First-principles data

formula  symmetry  system  theory  remark  result  measured
InHgPt2  I4/mmm  (103) surface plane  DFT (PBE)  -  vacuum work function 4.5 eV  -
Ru: the Ru(0001) surface with 1 C, 1 Ru and 3 H added, structure 184bef  -  -  Ours   (PBEsol)  -  energy difference ΔE with respect to the starting configuration -0.09 eV  -
ThSr2C6  P-1  (021) surface plane  r2SCAN+rVV10  -  surface formation energy 0.8 J m⁻²  -
surface of H3CO–Si(O)(O)–Si–PH2 dimers at a strain of +0.5%  -  -  VASP (PBE, half hole)  -  O 1s binding energy shift 0.34 eV; Si 2p binding energy shift of the left atom 2.68 eV  -
Ti3Pb2Ba2O10  Fmm2  (100) surface plane  r2SCAN+rVV10  -  valence band maximum below the vacuum level 5.3 eV  -
T2-MgAl2C2  P-3m1  face: (0 0 1)  DFT (r2SCAN)  -  proportion of the equilibrium crystal habit covered by {0001} faces 26 %  -
Pr3Pd6Ga2  Fmm2  -  DFT (r2SCAN)  -  volume 20 Å³ per atom  -
K2Tl2OBr2  I4/mmm  (112) surface  rev-vdW-DF2  perhaps lowered by a distortion  surface formation energy 0.2 J m⁻²  -
ThPt3Hg  I4/mmm  (001) surface, another cut  r2SCAN+rVV10  -  surface formation energy 1.4 J m⁻²  -
ZnSnF6 (zinc hexafluorostannate)  R-3  (01-12) surface plane, alt. termination  rev-vdW-DF2  may be polar  surface formation energy 1.5 J m⁻²  -
GaAg9S6  P213  -  hybrid DFT (HSE06)  -  theoretical bandgap 1.5 eV  -
Au(100)|MgO|MnO|MnO at −1.5% strain  -  -  Ours   (r2SCAN)  -  electronic work function φ 3.74 eV; ordering energy ΔE -13.8 meV; in-plane stress of the film -1.89 N/m; interfacial separation energy 1.93 J m⁻²  -
HfO2: the (−111) surface of monoclinic HfO2 with 4 H added and 1 O removed, structure 9a81ba  -  -  DFT (r2SCAN)  -  energy difference ΔE with respect to the starting configuration -2.15 eV  -
Ni4La3Si4  I4/mmm  -  r2SCAN+rVV10  -  density 6.39 g/cc; signed distance to the hull of all other phases (positive above) 29 meV/atom; cohesive energy (E_coh) 5.43 eV atom⁻¹; DOS(EF) 0.77 per eV per atom  -
CrHg2O5  C2/m  neutral O monovacancy, O-rich  DFT (r2SCAN)  -  defect formation enthalpy ΔHf 1.4 eV  -
Pb4Sc16O19F18  C2  (100) surface  HSE06, with the vacuum from r2SCAN+rVV10  -  HSE06 E_vac − E_VBM at the most stable surface 5.18 eV; HSE06 electron affinity 1.38 eV  -
niobium-doped WSe2 with a dopant concentration of 10^20.52 cm⁻³, annealed at 1050 °C after growth at 1100 °C, an anion share of 0.65 and a hydrogen partial pressure of 10^0 bar  -  -  VASP (PBEsol with hybrid band edges)  -  log₁₀(p/cm⁻³) 20.52; acceptor level above the valence band maximum 0.139 eV; log10 dopant solubility [cm^-3] 20.93; supersaturation in energy terms -0.233 eV  -
GeTe (germanium(II) telluride)  R-3m  -  r2SCAN+rVV10  -  density 4.80 g/cc; cohesive energy (E_coh) 3.22 eV atom⁻¹  GeTe (R3m): density 6.14 g/cm³, cohesive energy 589 kJ/mol (heats of formation)
Sn2Cu7S8  Amm2  -  DFT (r2SCAN)  -  density 4.91 g/cc; signed distance to the hull of all other phases (positive above) 42 meV/atom; cohesive energy (E_coh) 3.75 eV atom⁻¹; DOS(EF) 0.35 per eV per atom  -
K3SbS4 (potassium tetrathioantimonate)  Cmc21  -  r2SCAN+rVV10  -  net spin moment 0.0 μ_B/atom  -
Si: the Si(001) surface with 1 Sb, 1 Si and 3 H added, structure a7790f  -  -  DFT (r2SCAN)  -  energy difference ΔE with respect to the starting configuration -0.49 eV  -
Pd3As2Se2  P-3m1  -  DFT (r2SCAN)  -  formation enthalpy -0.3 eV atom⁻¹  -
PtRb  P63/mmc  -  DFT (PBE)  -  volume 35 Å³ per atom  -
RbNdO2  R-3m  F on O's site  hybrid DFT (HSE06)  4f levels left out  acceptor transition level of the defect above the valence band maximum (HSE06) 4.84 eV  -